Simulation summary

Within r²SCAN, a (0 0 1)-oriented orthorhombic ScGe₃ surface (Cmcm, No. 63) (3.8 Å film) is found to have a surface energy of 0.89 J/m².
Within SCAN+rVV10, a (0 1 0)-oriented monoclinic MgY₂Te₄ surface (C2/m, No. 12) (6.4 Å film) (remark: doubtful: it includes the strain energy of another functional's geometry) is found to have a surface energy of 0.68 J/m².
Within GGA-PBEsol, the (100) surface of SrAg2SbAs (P4/nmm) (11.5 Å film) is found to have a surface energy of 0.68 J/m².
a (1 1 0)-oriented tetragonal Ru₂NiAl₂ surface (I4mm, No. 107) (8.3 Å film) was studied in HSE12 (remark: doubtful: it includes the strain energy of another functional's geometry), where its surface energy equals 2.07 J/m².